First-principles data

1. cubic manganese gallium nitride (No. 221), (111) facet, outermost layer N, subsurface Mn3Ga: r2SCAN work function 5.11 eV